Calculated properties

r2SCAN+rVV10 predicts that CsICl$_{6}$ (C2/c) has an electron density of states mass of 4.3 m_e, an effective density of conduction states at 300 K of 2.2e+20 per cm³, a distance to the next conduction band of 0.00 eV, a hole mass of 2.5 m_e, a hole density of states mass of 2.3 m_e and an effective density of valence states at 300 K of 8.6e+19 per cm³.